Calculated properties

Calculations on SeSnTe in No. 164 (lattice parameters set to TiSeTe values) with rVV10 yield a mean nearest-neighbour (NN) spacing of 2.853 Å and a mean distance between the tin site and the 6 closest atoms of 2.853 Å.
Calculations on AuLi2Si in No. 216 (lattice parameters set to Li2AuGe values) with r2SCAN meta-GGA yield a mean nearest-neighbour (NN) spacing of 2.675 Å and a mean distance between the silicon site and the 8 closest atoms of 2.675 Å.
With r2SCAN meta-GGA, we obtain for Ag2LaSi2Sr in No. 164 (lattice parameters set to SrLaAg2Ge2 values) a mean nearest-neighbour (NN) spacing of 2.840 Å and a mean distance between the silicon site and the 3 closest atoms of 2.596 Å.
Calculations on Be2P3SbSi2 in No. 5 (lattice parameters set to Be2Si2P3As values) with HSE06 hybrid DFT yield a mean nearest-neighbour (NN) spacing of 2.171 Å and a mean distance between the antimony site and the 4 closest atoms of 2.403 Å.